When AlBAs₂ (R3m) is calculated with r²SCAN+D3(BJ), the bulk modulus B_0 is 94 GPa.
We ran DFT (PBEsol) on Al₂NiLa (Cmmm) ((001)-plane biaxial strain: +1.5%) and found that its V/N is 20.2 A^3/atom.
When Pt₂Mn₃Mo₃ (P6̄m2) is calculated with DFT (PBE), the calculated electronic band gap is 0.00 eV.
When Sc2TaNbO8 (P2) (+2.25% shear strain between [010] and [100]) is calculated with DFT (PBE), the calculated electronic band gap is 3.67 eV.
We ran PBE+D3(BJ) on Ge3C5 (P-43m) (on the lattice of Si3C5) and found that its calculated electronic band gap is 1.58 eV.
We ran PBEsol+D3(BJ) on layered hexagonal aluminium nitride (at 10 GPa) and found that its bulk modulus B_0 is 263 GPa. Experimentally, AlN (4-coordinated, P63mc) at ambient pressure has a bulk modulus of 194 GPa.
When SnHfPb₂O₆ (I4/m) is calculated with DFT (PBE), the effective mass of electrons is 0.32 m₀.
We ran SevenNet-l3i5 (machine-learned potential) on NiPd (P6̄m2) ((101̄0)-plane biaxial strain: +2.25%) and found that its energy relative to the unstrained structure is 10.08 meV atom⁻¹ and its half-trace of the in-plane stress tensor (compression negative) is 5.222 GPa.
We ran PBE+U on Mn₆O₁₁F (Amm2) and found that its cell length a is 2.978 Å, its lattice parameter b is 6.299 Å and its lattice constant c is 19.28 Å.
When In3V3N8 (P-6) (-2.4% biaxial strain in the (0001) plane, other dimensions held) is calculated with DFT (PBE), the avg. NN distance r_NN is 1.846 Å, the min. V–1NN distance is 1.723 Å and the longest center-to-vertex distance in the V coordination polyhedron is 1.862 Å.
When TiW (Cmmm) (+3.6% shear strain between [010] and [100]) is calculated with DFT (PBEsol) (remark: without LO-TO splitting), the highest Γ-point phonon frequency is 240 cm⁻¹.
When a 2D sheet of VSe₂ (vanadium(IV) selenide) (in-plane strain: +1.6%, biaxial) is calculated with DFT (PBEsol) (remark: not the ground state), the net spin moment is 0.14 μB/atom.
When WS2 (P63/mmc) (-1% biaxial strain in the (0001) plane) is calculated with PET-OMat-S+D3(BJ) (machine-learned potential), the energy relative to the unstrained structure is 3.053 meV atom⁻¹ and the half-trace of the in-plane stress tensor (compression negative) is -2.833 GPa.
When HfZrO₄ (hafnium zirconate) (P2₁/m) is calculated with PBE0, the calculated direct band gap is 6.890 eV.
When SiGe (Cm) (+1.5% uniaxial deformation along [100]) is calculated with GFN1-xTB (tight binding), the V/N is 23.3 A^3/atom.
When SnBi₂PbO₆ (R3) is calculated with MACE-MPA-0+D3(BJ) (machine-learned potential), the lowest q = 0 optical phonon frequency ν_opt (minus sign if imaginary) is 74.98 cm⁻¹.
When a 2D sheet of Bi₃SbTe₆ (in-plane strain: +0.8%, biaxial) is calculated with HSE06@PBE, the calculated direct band gap is 1.522 eV.
When Si₆C₅Ge (P3m1) (at 4.5 GPa) is calculated with rev-vdW-DF2, the V/N is 11.9 A^3/atom.
We ran rev-vdW-DF2 on 1T-hafnium(IV) sulfide and found that its calculated electronic band gap is 0.98 eV. In the lab, it shows a band gap of 1.96 eV (n-type).
We ran DFT (PBE) on HfSnO4 (P-4m2) and found that its V/N is 11.6 A^3/atom.
We ran DFT (PBE) on HfZrPbSrO₆ (I4̄) and found that its crystallographic density D_x is 7.718 g/cc, its avg. NN distance r_NN is 2.208 Å, its cell length a is 5.818 Å, its lattice constant c is 8.396 Å and its mean bond length between the Hf site and its 6 nearest neighbours is 2.097 Å.
When a 2D sheet of In₂SeS is calculated with r2SCAN meta-GGA (remark: without LO-TO splitting), the highest Γ-point phonon frequency is 276 cm⁻¹.
We ran r2SCAN meta-GGA on Y₃Sc₄N₇ (C2/m) and found that its mean bond length between the Y site and its 6 nearest neighbours is 2.391 Å.
When GeO2 (P6422) (on the lattice of TiO2) is calculated with r2SCAN meta-GGA, the lowest q = 0 optical phonon frequency ν_opt (minus sign if imaginary) is 103.4 cm⁻¹.